First-principles data

bare tungsten(110), inhibitor layer of CF3C2H4SH (bound by CF3C2H4SH → C3H4SF3* + ½ H2), 1.48 nm² cell, 0.7 molecules per nm²; r2SCAN+rVV10 (remark: its electronic state is in doubt); ⟨d(S–W)⟩ for bonds to the surface 2.43 Å; mean net Bader charge of the largest adsorbed fragment per molecule -0.63 e; change in surface dipole moment per simulation cell from the uninhibited surface (positive when its positive end faces outward) 0.06 e Å
reaction MoO(acac)2(OH)* → MoO(acac)2* + OH* on Mo(321), acac: acetylacetonate; rev-vdW-DF2 (remark: this method puts whole depositions too far uphill); surface reaction energy ΔE, each adsorbate in its own cell -0.88 eV
the gas-phase reaction Al(CH3CH(CH2)CH3)Cl2 → Al(CH3)Cl2 + CH3CHCH2; PBE0-D3(BJ); magnitude of the imaginary frequency at the transition state 453 cm^-1; d(C–C) at the saddle point for the bond being cleaved 2.154 Å; TS Al···C distance (bond cleavage) 1.987 Å; length of the forming Al-C bond in the transition state 2.088 Å
low-density non-crystalline InGaZnO₄ (mass density 5.24 g/cm³), Zn atom (bonded to 4 O; 3.37 Å from the defect) at an O vacancy (charge 0; the missing O was bonded to 1 In, 1 Ga and 1 Zn; nearest metals Ga at 1.5 Å, In at 1.9 Å, Zn at 3.0 Å, Zn at 3.4 Å and Zn at 3.7 Å); r2SCAN meta-GGA (remark: not checked against measurements; a learned potential made the glass; with the core hole its sign may differ); initial-state Zn 1s core-level shift (CLS) from the mean Zn binding energy in the defect-free film 0.04 eV; Zn 1s BE shift (initial state only, same atom, defective minus pristine) 0.13 eV
MoCp adsorbed on Si-terminated hexagonal MoSi2(10-11); rev-vdW-DF2; minimum bond length from adsorbed-species molybdenum to surface silicon 2.44 Å; shortest Mo-Mo bond length at the adsorbate/surface interface 2.73 Å; longest intra-adsorbate Mo-C bond length 2.37 Å; C-C bond length of the adsorbed species 1.43 Å
Sn_5 on unpassivated Si(100) p(2×2) (buckled-dimer reconstruction), lowest form found, unreacted with the surface; DFT (PBEsol) (remark: the same calculation in r2SCAN+rVV10 missed its lab check; the program warned about an electronic state; the flat form isn't level); per-atom atomisation energy of the adsorbed cluster into gas-phase atoms, leaving the clean slab 3.94 eV
amorphous SiO₂ with 4.1×10¹⁴ OH/cm², RuO4 adsorbed on a full inhibitor layer of CF3COOH (bound by CF3COOH + OH* → C2O2F3* + H2O; 3.4 per nm²), 1.45 nm² cell, gas at 10 Pa; transition-state theory on HSE06-D3(BJ)//r2SCAN+rVV10 (remark: not checked against measurements; one patch of a glass that a learned potential made; the slab has a lower form; with estimated vibrations); log10(equilibrium coverage) of the molecularly adsorbed species at 250 °C, as a fraction of sites and with reactions neglected -8.5
otherwise H-covered 4H-SiC(000-1), reaction C2H4(g) → C2H4* (addition to dangling bonds; one C atom bonds to each site) at two neighbouring top atoms (bare C and bare C), 0.98 nm² cell; ωB97M-V//r2SCAN+rVV10 (remark: not checked against measurements); E(product) − E(separated reactants) -4.05 eV
gas-phase reaction AlBr3 + H2S → AlBr2(SH) + HBr; transition-state theory on PBE0-D3(BJ)//ωB97M-V (remark: not checked against measurements; the saddle lies below the separated products; the barrier from the reactants' complex may be much higher); lg(k′/s⁻¹) at 200 °C and 100 Pa coreactant partial pressure, pseudo-first-order 2.7; lg(k′/s⁻¹) at 300 °C and 100 Pa coreactant partial pressure, pseudo-first-order 2.7; lg(k′/s⁻¹) at 400 °C and 100 Pa coreactant partial pressure, pseudo-first-order 2.8
Si-O bond breaking by OH⁻(aq) in SiO₂ modeled as a Si(OSiH₃)₃-OSiH₃ cluster, 3 further explicit waters, etchant at 1 mol/L, associative path; LC-ωPBE-D3(BJ)/SMD//B3LYP-D4 (remark: this method missed its lab check); Gibbs free energy of activation ΔG‡ at 25 °C for the greatest climb from the reactants or any previously reached minimum 62.9 kJ mol⁻¹; log10 of the per-bond transition state theory rate in s⁻¹ at 25 °C in 1 M etchant 1.8
the aqueous equilibrium [Cu(C2H8N2)(H2O)3]²⁺ + C2H8N2 ⇌ [Cu(C2H8N2)2(H2O)]²⁺ + 2 H2O, ligand, in any protonation state: ethylenediamine; PBE0-D3(BJ)/SMD//B3LYP-D4 with 12 explicit outer waters (remark: the same calculation in ωB97M-V/SMD missed its lab check; the method's mean absolute error on like measurements is 2.2 log units; a structure keeps a stray imaginary mode); log₁₀ K_bind (25 °C) 11.9
MgO in Fm-3m, vacancy of Mg, charge +1, spin 3/2, about C2v symmetry, nucleus: O with 5 Mg at 2.12 to 2.23 Å, 2.97 Å from the atom with the most spin; r2SCAN on HSE06 geometries (remark: HSE06, which gave the structure, may spread the hole too far; in a test radical the isotropic part was over 25% off the all-electron value); Fermi contact hyperfine coupling a_iso of ¹⁷O -24.6 MHz; anisotropic part b of the ¹⁷O hyperfine interaction (A∥ = a_iso + 2b) -27.5 MHz
adlayer of SiF on the Si-terminated (110) surface of Mo₅Si₃, 1.01 nm² cell; rev-vdW-DF2 (remark: not checked against measurements; lies above a mixture of thinner and denser layers in rev-vdW-DF2); average formation energy per adsorbate at a coverage of 6.0 nm⁻², relative to gas-phase HF, SiH₄ and H₂ -1.50 eV
slab model of the antipolar orthorhombic Pbca HfO₂ (010) surface (free-standing, 4 cation layers), indexed on a 10.0 × 5.2 × 5.0 Å cell, bare; HSE06 on r2SCAN+rVV10 geometries (remark: this method missed its lab check; it may have no barrier to the lower form; only metastable; the k-mesh can miss a band edge); ionization energy from the bulk VBM averaged over both surfaces 10.03 eV
aqueous-phase reaction Si(SiH₃)(SnH₃)(OH)-SiH₃ + F⁻ (Si–Si cleavage, SiGeSn cluster model), 3 further explicit waters, etchant at 1 mol/L, associative path; ωB97M-V/SMD//B3LYP-D4 (remark: this method missed its lab check; the change with temperature is unreliable); Gibbs free energy of activation ΔG‡ at 80 °C for the greatest climb from the reactants or any previously reached minimum 78.2 kJ mol⁻¹; log10 of the per-bond transition state theory rate in s⁻¹ at 80 °C in 1 M etchant 1.3
monoclinic HfO2(010) between W(110) electrodes, W atom (bonded to 10 W at 2.56 to 3.27 Å; in the electrode's outer plane) in a stack; PBEsol ΔSCF on r2SCAN geometries (remark: atoms' shifts narrowly missed their lab check; one small model of the interface); XPS binding energy of W 4f7/2 with respect to the Fermi level, calibrated to a single experimental line 30.83 eV; W 4f chemical shift from the mean binding energy in the electrode interior -0.26 eV; W 4f BE shift due to initial-state effects, relative to the average BE inside the electrode -0.11 eV; final-state (screening) contribution to the W 4f binding-energy shift, referenced to the electrode-interior average -0.15 eV
a free-standing (211) film of 5 cation layers cut from antipolar orthorhombic (Pbca) Hf0.5Zr0.5O2, indexed on a 10.0 × 5.2 × 5.1 Å cell, Hf and Zr in alternate planes, with 4 H2O taken up on each face per 90 Å² cell; r2SCAN+rVV10 (remark: not checked against measurements); energy measured from the monoclinic (P21/c) bulk and a reservoir of free H₂O at 0 K 157.0 meV per cation; bulk energy difference ΔE, parent phase minus monoclinic (P21/c) phase 21.6 meV per cation
CH₃C(CH)NC* dissociation into CH₃CCH* and CN* on the Ni/Si-terminated NiSi(111) surface; harmonic transition-state theory on r2SCAN+rVV10//rev-vdW-DF2 (remark: the same calculation in rev-vdW-DF2 missed its lab check on barriers; the surface itself rearranges); decadic logarithm of the forward rate coefficient in s⁻¹ at 200 °C 5.0; decadic logarithm of the forward rate coefficient in s⁻¹ at 300 °C 6.5; decadic logarithm of the forward rate coefficient in s⁻¹ at 400 °C 7.6
clean anatase TiO₂(101) surface, ordered monolayer of the amine C10H6F17N (R-NH2 → RNH2*, R = 1H,1H,2H,2H-perfluorodecyl), 3.45 molecules per nm², 2 per cell; rev-vdW-DF2 (remark: not checked against measurements); energy of reaction per attached molecule starting from the unfunctionalised substrate and the gas (negative if downhill) -1.85 eV; ΔE_rxn per unit area (vs uncoated surface + gas, negative if exothermic) -6.4 eV/nm²
amorphous Al₂O₃ with 7.2×10¹⁴ OH/cm², trimethylaluminium adsorbed on a full inhibitor layer of bis(dimethylamino)dimethylsilane (bound by SiMe2(NMe2)2 + H* → SiC4H12N* + C2H7N; 1.8 per nm²), 1.11 nm² cell, gas at 10 Pa; transition-state theory on r2SCAN+rVV10 (remark: not checked against measurements; one patch of a glass that a learned potential made; the slab has a lower form; with estimated vibrations); log10(equilibrium coverage) of the molecularly adsorbed species at 250 °C, as a fraction of sites and with reactions neglected -0.1
polar orthorhombic (Pca21) Hf0.5Zr0.5O2 with Ce on 12.5% of the cation sites, (001) film at +2% biaxial strain, one quasi-random Hf14Zr14Ce4O64 cell, single domain, axis 1 the long one and 3 along the polarization as counted from fluorite; DFT (PBEsol) (remark: not checked against measurements); out-of-plane d33,f of a substrate-clamped film -6.84 pm/V
a-In-Ga-O (cation ratio In:Ga = 1:1), Ga atom (bonded to 4 O at 1.80 to 1.89 Å) (the higher in coupling of 2 such), defect-free, quenched sample 4; r2SCAN with semicore states (remark: such values missed their lab check; a learned potential made the glass); quadrupole interaction constant C_Q of the ⁷¹Ga nucleus -15.5 MHz
wurtzite-type GaN with lithium substituted on 12.5% and phosphorus on 12.5% of the cation sites, stress-free, one quasi-random Ga36Li6P6N48 cell, single domain; r2SCAN+rVV10 (remark: not checked against measurements); e33 0.38 C/m²; e31 -0.34 C/m²; e15 -0.25 C/m²; piezoelectric stress constant e31,f of a clamped thin film -0.44 C/m²
amorphous In-Zn oxide (In:Zn = 1:5), O atom (bonded to 1 In and 3 Zn; 2.51 Å from the defect) at interstitial H (charge -1; as H on metal; nearest metals Zn at 1.7 Å, Zn at 1.9 Å, In at 2.5 Å, Zn at 2.6 Å and Zn at 2.7 Å); HSE06 on r2SCAN geometries (remark: such values missed their lab check; a learned potential made the glass; usually not the lowest form at this charge); ¹⁷O quadrupole coupling C_Q (eQV_zz/h) -2.66 MHz
CO/IrAl(110) with mixed Al/Ir termination; rev-vdW-DF2 (remark: this method missed its lab check); chemisorption or physisorption energy (negative if bound) -2.19 eV; ΔE_f (vs. CH₄(g), H₂O(g), H₂(g)) 0.56 eV
zinc monoxide, tin-vacancy pair (Sn_{Zn}–v_{Zn}), charge +1, spin 1/2, about C1 symmetry, nucleus: O with 4 Zn at 1.95 to 1.99 Å, 3.02 Å from the atom with the most spin; DD-PBE0 on HSE06 geometries; Fermi contact hyperfine coupling a_iso of ¹⁷O -3.91 MHz; anisotropic part b of the ¹⁷O hyperfine interaction (A∥ = a_iso + 2b) -6.21 MHz; ¹⁷O quadrupolar coupling constant C_Q -0.64 MHz; site spin magnetisation (Voronoi-cell integration) 0.034 electrons
pristine m-ZrO₂(1̄11), ordered monolayer of the thiol C12H10S (R-SH → RS* + H*, R = biphenyl-4-yl, H* on a surface anion); BEEF-vdW on rev-vdW-DF2 geometries (remark: this kind of calculation missed its lab check; at one density or more, protons moved, so the layer isn't quite the equation's product); grafting density that minimizes the energy per molecule (candidates 2.25 and 4.51) 2.25 molecules/nm²
gaseous Se(SMe)2, name: bis(methanethiolato)selenium; ωB97M-V//ωB97X-D3(BJ); S-centred 3p character of the orbital holding the additional electron in the structurally relaxed anion 49 %; Se-centred 4p character of the orbital holding the additional electron in the structurally relaxed anion 41 %; Se-centred 4s character of the orbital holding the additional electron in the structurally relaxed anion 4 %; RMS radius of the excess-electron orbital in the relaxed anion 2.3 Å
decomposition of adsorbed CH₃NC to adsorbed CH₃N and adsorbed atomic carbon over the Si-terminated (021) surface of C49-phase TiSi₂ (lattice constants a < c < b); rev-vdW-DF2 (remark: not checked against measurements); surface reaction energy ΔE, each adsorbate in its own cell -1.12 eV
bare ruthenium(0001), reaction [C6H5N]H* + Ta(NMe2)5 → [C6H5N]Ta(NMe2)4* + HNMe2 (Ta(NMe2)5 = pentakis(dimethylamido)tantalum) at a full inhibitor layer of aniline (bound by aniline → C6H6N* + ½ H2; 1.9 per nm²), 1.57 nm² cell, gas at 10 Pa; transition-state theory on r2SCAN+rVV10 (remark: not checked against measurements; with estimated vibrations); log10 of the net rate per site in s⁻¹ at 150 °C, for this reaction in the absence of competing ones -6.0; log10 of the net rate per site in s⁻¹ at 250 °C, for this reaction in the absence of competing ones -6.2; log10 of the net rate per site in s⁻¹ at 350 °C, for this reaction in the absence of competing ones -6.3
a-In-Zn-O (cation ratio In:Zn = 2:1), O atom (bonded to 2 In and 2 Zn at 1.98 to 2.34 Å), defect-free, quenched sample 2; r2SCAN meta-GGA (remark: such values missed their lab check; a learned potential made the glass); ¹⁷O quadrupole coupling C_Q (eQV_zz/h) -2.55 MHz; EFG asymmetry parameter η 0.08
bcc Ta(110) / bcc Mo(110) junction, listed from the bottom up, strained by up to 2.4%, close-packed rows parallel; RPBE (remark: the same calculation in r2SCAN missed its lab check; an idealized interface); work of adhesion between lower tantalum and upper molybdenum 5.28 J m⁻²